{"formula": "AgPd2Sb", "sg": "P4/mmm, tetragonal", "xc": "BLYP", "DOS within ~0.2 eV of EF [states/eV per atom]": 0.402, "average electron speed at the Fermi level [10⁵ m/s]": 6.623}
{"formula": "Cu5InZn4", "sg": "P4/mmm, tetragonal", "xc": "PBEsol", "DOS within ~0.2 eV of EF [states/eV per atom]": 0.229}
{"formula": "Ti3Cu2In3", "sg": "P-62m", "xc": "r2SCAN", "DOS within ~0.2 eV of EF [states/eV per atom]": 0.595, "spin polarisation in the vicinity of the Fermi level [%]": -61.06, "highest spin magnetic moment among all atomic sites [μB]": 0.277}
{"formula": "TaCo2", "sg": "Fd-3m", "xc": "PBEsol", "DOS within ~0.2 eV of EF [states/eV per atom]": 1.399, "spin polarisation in the vicinity of the Fermi level [%]": -16.28, "highest spin magnetic moment among all atomic sites [μB]": 0.305}
{"formula": "Mg2HfPb", "sg": "P4/mmm", "case": "+6.75% shear strain between [100] and [001]", "xc": "HSE06", "DOS within ~0.2 eV of EF [states/eV per atom]": 0.364, "average electron speed at the Fermi level [10⁵ m/s]": 6.865, "E(ε) − E(0) [meV per atom]": 14.45, "shear stress [GPa]": 3.101}
{"formula": "Ag5Si", "sg": "P-62m, hexagonal", "xc": "HSE12s", "DOS within ~0.2 eV of EF [states/eV per atom]": 0.293}
{"formula": "C2CrN2W3", "sg": "P-6m2, hexagonal", "xc": "revTPSS", "DOS within ~0.2 eV of EF [states/eV per atom]": 0.363}
{"formula": "PtVMoS6", "sg": "Cm", "case": "at 4 GPa", "xc": "r2SCAN+rVV10", "DOS within ~0.2 eV of EF [states/eV per atom]": 0.315}
{"formula": "TiTa2Mo", "sg": "P4/mmm", "xc": "HSE06", "DOS within ~0.2 eV of EF [states/eV per atom]": 0.924, "average electron speed at the Fermi level [10⁵ m/s]": 5.219}
{"formula": "SnW3", "sg": "Pm-3n, cubic", "xc": "mTASK", "DOS within ~0.2 eV of EF [states/eV per atom]": 0.477}
{"formula": "Pt7Ti", "sg": "I4/mmm, tetragonal", "case": "(001) biaxial strain, ε∥ = +1%, ε⊥ = 0", "xc": "r2SCAN", "DOS within ~0.2 eV of EF [states/eV per atom]": 0.898, "E(ε) − E(0) [meV per atom]": 5.167, "⟨σ∥⟩ (tension positive) [GPa]": 5.386}
{"formula": "B2CeCu3", "sg": "P6/mmm, hexagonal", "xc": "r2SCAN", "DOS within ~0.2 eV of EF [states/eV per atom]": 0.966}
{"formula": "CGe4Si", "sg": "P3m1, trigonal", "case": "under biaxial strain of -1% in the (0001) plane", "xc": "HSE06", "DOS within ~0.2 eV of EF [states/eV per atom]": 0.075}
{"formula": "Fe3Mn3Pt2", "sg": "R-3m, rhombohedral", "case": "pressurized to 1.5 GPa", "xc": "PBEsol", "remark": "not the ground state", "DOS within ~0.2 eV of EF [states/eV per atom]": 1.065, "spin polarisation in the vicinity of the Fermi level [%]": 7.16, "highest spin magnetic moment among all atomic sites [μB]": 3.068}
{"formula": "Co4Ir3", "sg": "R3m, rhombohedral", "case": "-1% [1-100] uniaxial strain", "xc": "HSE06", "DOS within ~0.2 eV of EF [states/eV per atom]": 0.407, "spin polarisation in the vicinity of the Fermi level [%]": -4.00, "highest spin magnetic moment among all atomic sites [μB]": 2.235}
{"formula": "AlGa3PSb3", "sg": "R3m, rhombohedral", "case": "under biaxial strain of +1% in the (0001) plane", "xc": "HSE06", "DOS within ~0.2 eV of EF [states/eV per atom]": 0.021}
{"formula": "InSe", "sg": "P6_3/mmc, hexagonal", "case": "starting prototype: wurtzite", "xc": "HSE06+D3(BJ)", "DOS within ~0.2 eV of EF [states/eV per atom]": 0.413, "average electron speed at the Fermi level [10⁵ m/s]": 7.329}
{"formula": "Al2CoNi", "sg": "Pmma, orthorhombic", "case": "with the lattice vectors of RhNiAl2", "xc": "PBEsol", "DOS within ~0.2 eV of EF [states/eV per atom]": 0.644}
{"formula": "Cd2LaPt", "sg": "Cmcm", "xc": "optB88-vdW", "DOS within ~0.2 eV of EF [states/eV per atom]": 0.441}
{"formula": "CuPt", "sg": "Pm-3m, cubic", "xc": "PBEsol", "DOS within ~0.2 eV of EF [states/eV per atom]": 1.250, "average electron speed at the Fermi level [10⁵ m/s]": 2.919, "relative energy E_rel (reference: Pmmn structure) [meV per atom]": 1.65}
{"formula": "CoV", "sg": "Pm-3m, cubic", "case": "+3% [111] uniaxial strain", "xc": "v2-sregTM", "DOS within ~0.2 eV of EF [states/eV per atom]": 0.672, "average electron speed at the Fermi level [10⁵ m/s]": 2.974, "spin polarisation in the vicinity of the Fermi level [%]": 64.88, "highest spin magnetic moment among all atomic sites [μB]": 1.343}
{"formula": "NbPd", "sg": "P2/m, monoclinic", "xc": "BLYP", "DOS within ~0.2 eV of EF [states/eV per atom]": 0.750}
{"formula": "In3Se4", "sg": "R-3m, rhombohedral", "case": "-1.2% [1-100] uniaxial strain", "xc": "LDA", "DOS within ~0.2 eV of EF [states/eV per atom]": 0.164}
{"formula": "AlB4N2P3", "sg": "R3m, rhombohedral", "xc": "r2SCAN+rVV10", "DOS within ~0.2 eV of EF [states/eV per atom]": 0.124}